| Compound | System | Method | Core-level Mo 3d5/2 binding energy (from the Fermi level, calibrated to one measured line) [eV] | Core-level Mo 3d5/2 binding-energy shift (relative to the substrate's own line) [eV] | Initial-state part of the Mo 3d5/2 shift (relative to the substrate's own line) [eV] | Final-state (screening) part of the Mo 3d5/2 shift (relative to the substrate's own line) [eV] |
|---|---|---|---|---|---|---|
| (110) surface of molybdenum with a 2×1 superstructure of oxygen in threefold hollows at half-monolayer coverage | surface Mo atom (bonded to 2 O and 9 Mo, and to N of the adsorbate; 1.1 Å below the adsorbate-free surface's top heavy atom) beside adsorbed atomic N, surface coverage 0.89 nm⁻² | r2SCAN ΔSCF on r2SCAN+rVV10 geometries | 228.32 | 0.42 | 0.49 | -0.07 |